Within PET-OMat-S (machine-learned potential), Ti6In2N (P-3m1) (remark: doubtful: the cell is unstable against strain in DFT) is found to have a compression modulus of 115 GPa. Al₄N₃P (No. 160) was studied in DFT (PBEsol), where its compression modulus equals 146 GPa. Ca₆SO₂F₆ (No. 162) was studied in r²SCAN+D3(BJ), where its compression modulus equals 89 GPa. Within BEEF-vdW, LaZnPS (R-3m) is found to have a compression modulus of 57 GPa.